indium at the (20-21)[1-210] symmetric tilt grain boundary in hcp ruthenium, on the most open Ru site of the GB, 1 solute/0.72 nm² by r²SCAN (remark: this method missed its lab check) → segregation energy relative to a substitutional site in bulk Ru (negative = favorable segregation) -1.14 eV